{"compound": "NpCo2", "space_group": "No. 227", "system": "neutral Np vacancy (V_Np), 24-site supercell", "method": "DFT (LDA)", "density of states within about 0.4 eV of the Fermi energy [states/eV per atom]": 2.067, "electron spin polarization in an energy window around EF [%]": 52.92, "M_tot per cell [Bohr magnetons]": 12.63, "largest atomic spin magnetic moment [Bohr magnetons]": 2.476}
{"compound": "Mg2Sc6C", "space_group": "No. 225", "system": "C-site N (N_C), 1-in-4 replacement", "method": "DFT (PBEsol)", "density of states within about 0.4 eV of the Fermi energy [states/eV per atom]": 1.156}
{"compound": "PtAu7", "space_group": "Fm-3m", "system": "neutral Au vacancy (next to 10 Au and 2 Pt), 32-atom cell", "method": "HSE12s", "density of states within about 0.4 eV of the Fermi energy [states/eV per atom]": 0.221}
{"compound": "Sc2MnRh3", "space_group": "No. 65", "system": "(100) surface, 6.5 Å thick film", "method": "DFT (r2SCAN)", "surface energy σ [J/m²]": 1.9}
{"compound": "Cs4RhO4", "space_group": "No. 87", "method": "sX-LDA", "remark": "not the ground state", "largest atomic spin magnetic moment [Bohr magnetons]": 1.825}
{"compound": "ordered Hf0.5Ti0.5Se2", "space_group": "No. 10", "method": "PET-OMAD-S (machine-learned potential)", "remark": "doubtful: it includes the strain energy of another functional's geometry", "E_mix (ref. HfSe2 and TiSe2, both P-3m1) [meV atom⁻¹]": 17.89}
{"compound": "Mg4In3", "space_group": "P63/m", "system": "(0001) surface, 10.6 Å film", "method": "DFT (PBEsol)", "work function [eV]": 3.8}
{"compound": "V6Cr7", "space_group": "No. 166", "method": "r²SCAN+rVV10", "density of states within about 0.4 eV of the Fermi energy [states/eV per atom]": 0.968}
{"compound": "Sc3ZrO6", "space_group": "No. 11", "system": "neutral Sc vacancy (V_Sc) (site 1 of 3), 40-site supercell", "method": "DFT (r2SCAN)", "density of states within about 0.4 eV of the Fermi energy [states/eV per atom]": 0.057}
{"compound": "Ru6NiAl7", "space_group": "R-3", "system": "Ge substituting for Al (next to 1 Ni and 7 Ru), 1 in 14", "method": "DFT (r2SCAN)", "a [angstrom]": 11.11, "lattice constant c [angstrom]": 5.134, "⟨d⟩ from the doped site to its 8 NNs [angstrom]": 2.545, "relative change in volume per atom [%]": 0.019}
{"compound": "ordered Sn0.25Ge0.75Te", "space_group": "No. 36", "method": "MACE-MPA-0 (machine-learned potential)", "remark": "doubtful: it includes the strain energy of another functional's geometry", "formation energy [eV/atom]": -0.1}
{"compound": "Ba3SnO", "space_group": "No. 74", "system": "neutral Ba vacancy (V_Ba) (13-fold site), 30-atom host supercell, chemical potentials taken from the elemental phases", "method": "DFT (PBEsol)", "formation enthalpy [eV]": 1.8}